CoPd$_2$Pt$_2$ in I4/mmm, #139; r²SCAN; magnetisation 0.54 T; spin polarisation at Fermi level -49 %
Ba$_4$Eu$_4$Zn$_3$PtO$_{15}$ in P6$_3$mc, #186; r²SCAN; magnetisation 0.71 T
Ni$_2$PdNpO$_8$ in Cmmm, #65; r2SCAN+U; magnetisation 0.44 T; spin polarisation at Fermi level 96 %
SrW$_2$O$_6$ in C2/m, #12; r2SCAN+U; magnetisation 0.18 T
LiInNpCl$_6$ in P$\bar{3}$1c, #163; r2SCAN+rVV10; magnetisation 0.13 T
CePu$_2$O$_6$ in P$\bar{3}$m1, #164; r²SCAN; magnetisation 0.78 T
NaTlUF$_6$ in P$\bar{3}$1c, #163; r2SCAN+U; magnetisation 0.13 T
Cs2CdCrBr6 in I4/mmm; r2SCAN+U+rVV10; magnetisation 0.15 T
LaCo in R-3m; r2SCAN+rVV10; magnetisation 0.46 T; spin polarisation at Fermi level 22 %
Ce$_2$Os$_2$Si$_2$C in C2/m, #12; r²SCAN; magnetisation 0.19 T; spin polarisation at Fermi level 47 %
rhombohedral VK2RbBr6 in No. 146; r2SCAN+U+rVV10; magnetisation 0.067 T
Fe$_3$Pd$_{12}$Ga in P4/mmm, #123; r²SCAN; magnetisation 0.68 T; spin polarisation at Fermi level -47 %
Tl$_3$Mn$_2$PuSe$_6$ in C2/m, #12; r2SCAN+rVV10; magnetisation 0.49 T; spin polarisation at Fermi level 95 %
Mn$_2$InCr$_3$Se$_8$ in R$\bar{3}$m, #166; r²SCAN; magnetisation 0.70 T
V$_8$Co in I4/mmm, #139; r²SCAN; magnetisation 0.050 T; spin polarisation at Fermi level -14 %
Ru$_2$ZnSn in Fm$\bar{3}$m, #225; r²SCAN; magnetisation 0.085 T; spin polarisation at Fermi level -39 %
La$_5$YN$_4$ in C2/m, #12; r²SCAN; magnetisation 0.013 T; spin polarisation at Fermi level 13 %
LiV$_2$Br$_8$ in C2/m, #12; r2SCAN+U+rVV10; magnetisation 0.10 T; spin polarisation at Fermi level 100 %
La2Mg4CoPt in Amm2; r²SCAN; magnetisation 0.081 T; spin polarisation at Fermi level -13 %
VCo2Ni in R-3m; r²SCAN; magnetisation 0.30 T; spin polarisation at Fermi level -37 %
Ba$_9$In$_3$N$_2$ in P$\bar{3}$m1, #164; r²SCAN; magnetisation 0.056 T; spin polarisation at Fermi level -68 %
Y$_2$Mn$_3$RuGe$_4$ in P$\bar{4}$m2, #115; r²SCAN; magnetisation 0.20 T; spin polarisation at Fermi level 15 %
RbEuCl$_3$ in Pnma, #62; r2SCAN+rVV10; magnetisation 0.51 T
NbP3O9 in Cc; r²SCAN; magnetisation 0.13 T